Simulation summary

| formula | space group | theory | remark | energy of mixing from RuCo4Ga3 and RuCo4In3 in the P4/mmm structure [meV/atom] |
|---|---|---|---|---|
| tetragonal Ga₂InCo₄Ru | I4/mmm, no. 139 | PBEsol | doubtful: the cell and its end members may not have kept one structure | 27.27 |